Within HSE06 hybrid DFT, a Hf atom (bonded to 5 O at 1.94 to 2.12 Å; 3.2 Å from the defect's centre; 1.4 Å into the amorphous HfO2 from the interface) at an O vacancy with added 2 H (charge +4; 0.3 Å into the amorphous HfO2 from the interface) in a stack of amorphous SiO2 with an amorphous HfO2 overlayer (remark: one small model of the interface; includes a wider rearrangement of the stack; an unsure alignment; the passivant doesn't stay bonded at the defect) is found to have a ground-state IAO charge of Hf of 1.58 e.